First-principles data

## ordered GaP0.25As0.75 (Cm), neutral antisite arsenic on the gallium sublattice (site 1 of 8), supercell of 32 atoms
HSE06 results
computed E_LUMO − E_HOMO: 0.197 eV

## Ni3W(0001) (P6_3/mmc), film thickness 8.4 Å
SevenNet-0 (machine-learned potential) results
E_surf: 2.2 J/m^2

## GaGeSnY2 (P2_1/m), neutral vacant gallium site, supercell of 30 atoms
rev-vdW-DF2 results
density of electronic states g(E) within roughly 0.4 eV on either side of the Fermi level: 0.547 states/eV per atom

## MoRu2, (0001)-cut slab, t ≈ 13 Å, outermost Ru atoms replaced with Co
WC results
net spin moment: 0.3 Bohr magnetons per atom

## Al2FeMn (Fm-3m), neutral antisite iron on the aluminum sublattice, supercell of 32 atoms
PBEsol+DMFT results
long-time d-shell moment in the paramagnet (maximum over sites): 2.426 μ_B
maximum short-time (τ = 0) d-shell moment: 2.819 μ_B

## Co3Ir3W2 (P-6m2)
HISS results
density of electronic states g(E) within roughly 0.4 eV on either side of the Fermi level: 0.274 states/eV per atom
spin polarisation in the vicinity of the Fermi level: 8.09 %
maximum atom-resolved spin moment: 2.039 μ_B

## PdNi7Ge2Si6 (Pm), neutral Ni vacancy (next to 2 Ni, 2 Pd and 6 Si), 32-atom cell
r2SCAN+rVV10 results
density of electronic states g(E) within roughly 0.4 eV on either side of the Fermi level: 0.289 states/eV per atom

## CoPTe (Pmn2_1), neutral antisite cobalt on the phosphorus sublattice, supercell of 24 atoms
PBEsol results
density of electronic states g(E) within roughly 0.4 eV on either side of the Fermi level: 0.430 states/eV per atom

## Ta8Ti(100) (I4/mmm), film thickness 9.8 Å
SOGGA results
density of electronic states g(E) within roughly 0.2 eV on either side of the Fermi level: 0.905 states/eV per atom

## Al3AsInSb3 (Cm)
PBEsol results
remark: doubtful
average electronic part of the relative permittivity: 12.91
isotropically averaged refractive index n(λ → ∞): 3.593

## GeSiC (I-4m2), As substituting for Si, 1 in 10
r2SCAN results
energy of substitution: 1.4 eV

## MoRb4S4 (P-43m), neutral vacant sulfur site, 36-atom cell, μi = μi(pure element)
r2SCAN results
defect formation enthalpy ΔHf: 3.5 eV

## 4Hb-S2Ta, nickel at the tantalum position (site 1 of 2), dopant: Ni, 8.33%
r2SCAN results
remark: doubtful
total magnetic moment per cell: 5.467 μ_B

## Cu2CdGeS2Se2 (Fmm2)
PET-OMat-S (machine-learned potential) results
cell volume per atom: 22 Å³ per atom

## InPtSr (Pnma)
PBEsol results
cell volume per atom: 24 Å³ per atom

## LaPd2Sb2Zr(10-10) (P-3m1), film thickness 7.9 Å
HSE12 results
computed band-gap energy: 0.0 eV